First-principles data

When the gas-phase reaction PtMe2(cod) + SiH4 → PtHMe(cod) + SiH3Me (cod: 1,5-cyclooctadiene) is calculated with ωB97M(2)//PBE0-D3(BJ) (remark: not checked against measurements), the enthalpy change of the reaction at 298 K is -29.4 kJ mol⁻¹.

We ran PW6B95-D3(BJ)//ωB97X-D3(BJ) on the gas-phase ligand exchange Pt(acac)2 + Si2H6 → PtH(acac) + CH3C(O)CHC(CH3)OSiH2SiH3 (acac: acetylacetonate) (remark: not checked against measurements) and found that its ΔH of reaction at 298 K is 126.1 kJ mol⁻¹.

We ran r2SCAN-D4//ωB97X-D3(BJ) on the gas-phase activation of NH₃ by Rh(acac) to give the oxidative addition product RhH(acac)(NH₂) (acac: acetylacetonate) (remark: the same calculation in ωB97M-V missed its lab check on transition metals' reaction enthalpies; a ground state's spin is unsure) and found that its ΔH of reaction at 298 K is -126.1 kJ mol⁻¹.

When the gas-phase reaction Nb(NEtMe)5 + H2O → Nb(NEtMe)4(OH) + HNEtMe is calculated with PBE0-D3(BJ) (remark: not checked against measurements), the enthalpy change of the reaction at 298 K is -47.5 kJ mol⁻¹ and the entropy change of the reaction at 298 K and 1 bar is 64 J/(mol K).